DFT results

According to hybrid DFT (HSE06), TiPd2 in I4/mmm (-1.5% uniaxial strain along [100]) has a computed band gap of 0.00 eV. According to hybrid DFT (HSE06), AlB2N2P in Imm2, #44 has an energy of formation of -0.59 eV per atom.